Computed values

With r2SCAN+SOC, we obtain for ZrNbCu₂Si₄ in P4mm a mean atomic volume of 14.7 Å³ per atom.
Calculations on Hf₂NbZn in P4/mmm with HISS (remark: doubtful: it relaxed to a cell whose proportions differ from the given one's by over 8%) yield a mean atomic volume of 19.5 Å³ per atom.
Calculations on Zr₃NbZn₂ in P4/mmm with HSE06 yield a mean atomic volume of 19.3 Å³ per atom.
Calculations on K3Na6AsP2 in Immm with r2SCAN yield a mean atomic volume of 23.6 Å³ per atom.
Calculations on ScTiCu₄GaAl in P4/mmm with r2SCAN yield a mean atomic volume of 13.9 Å³ per atom.
Calculations on In₂GaBSb₄ in Pmm2 with HSE06 yield a mean atomic volume of 28.7 Å³ per atom.
With PET-MAD-S 1.6 (machine-learned potential), we obtain for SnCd6S3Te4 in Imm2 a mean atomic volume of 26.6 Å³ per atom.
Calculations on Ca₂AgAl₇ in P4mm with LDA yield a mean atomic volume of 19.6 Å³ per atom.
Calculations on Fr2Ga2Sb2O in C2/m with PBEsol yield a mean atomic volume of 30.6 Å³ per atom.
With vdW-DF3-opt2, we obtain for Al2Se2Te in Immm a mean atomic volume of 24.0 Å³ per atom.
Calculations on SrCaZn₂Sn₂ in P3m1 with HSE12s (remark: doubtful: it relaxed to a cell whose proportions differ from the given one's by over 8%) yield a mean atomic volume of 27.1 Å³ per atom.
With r2SCAN+SOC, we obtain for HfTiCu₄Al₂ in P6̄m2 a mean atomic volume of 14.4 Å³ per atom.